We ran HSE06 on CoPS (space group Pca21) and found that its theoretical min. direct gap is 2.55 eV.
We ran r2SCANh on AlKS2 (space group I-4m2) and found that its theoretical min. direct gap is 4.01 eV, its crystal density is 2.39 g/cm^3 and its formation energy with respect to competing phases is 84 meV/atom.
We ran r2SCAN+U on chromium tetrafluoride (space group I4_1md) and found that its theoretical min. direct gap is 1.29 eV.
When Cu2MoO4 (space group C2/c) is calculated with HSE06, the theoretical min. direct gap is 2.04 eV.
When Ba3FeNbO7 (space group I4mm) is calculated with r2SCAN, the theoretical min. direct gap is 1.11 eV.
When LiO3Pt2 (space group C2/m) (no spin) is calculated with r2SCAN, the theoretical min. direct gap is 0.79 eV.
When Ba3P4O13 (space group P1) is calculated with r2SCAN, the theoretical min. direct gap is 5.75 eV.
When AgF12Ta2 (space group P-1) is calculated with PBE, the theoretical min. direct gap is 1.04 eV.
When W2O4NCl (space group Pm) is calculated with HSE06, the theoretical min. direct gap is 2.51 eV.
We ran r2SCAN on CCl2Sc2 (space group R-3m) and found that its theoretical min. direct gap is 1.46 eV.
We ran HSE06 on Cs3F6Tl (space group R-3c) and found that its theoretical min. direct gap is 5.78 eV.
When calcium peroxide (space group Pna2_1) is calculated with r2SCAN, the theoretical min. direct gap is 4.22 eV.